{"compound": "RbNaMnCl₄", "space_group": "P2₁/m", "method": "r2SCAN+U+rVV10 shifted to the HSE06 gap", "refractive index at 589 nm (along b)": 1.64, "refractive index at 589 nm (at 22° from c)": 1.65, "refractive index at 589 nm (at 40° from a)": 1.66}
{"compound": "PbAcO₂I", "space_group": "P2₁/m", "method": "r2SCAN+rVV10 shifted to the HSE06 gap", "refractive index at 589 nm (along b)": 2.15, "refractive index at 589 nm (along a)": 2.15, "refractive index at 589 nm (perpendicular to the ab plane)": 2.18}
{"compound": "Fr₂Zn₂Se₃", "space_group": "C2/m", "method": "r2SCAN+rVV10 shifted to the HSE06 gap", "refractive index at 589 nm (nearly perpendicular to the ab plane)": 2.38, "refractive index at 589 nm (at 3° from a)": 2.50, "refractive index at 589 nm (along b)": 2.54}
{"compound": "C₁₀H₁₀OS", "space_group": "P-1", "method": "r2SCAN+rVV10 shifted to the HSE06 gap", "refractive index at 589 nm (at 38° from c)": 1.65, "refractive index at 589 nm (at 5° from a)": 1.87, "refractive index at 589 nm (at 41° from b)": 1.96}